DFT results

4H-SiC [P63mc], Be on Si's site next to interstitial O, 4H polytype, charge -1, spin 1/2, on the quasi-cubic site of Si, about Cs symmetry, nucleus: Si with 4 C at 1.81 to 1.88 Å, 1.81 Å from the atom with the most spin, mean of 2 alike / PBEsol on HSE06 geometries / Voronoi atomic spin population ρ 0.013 electrons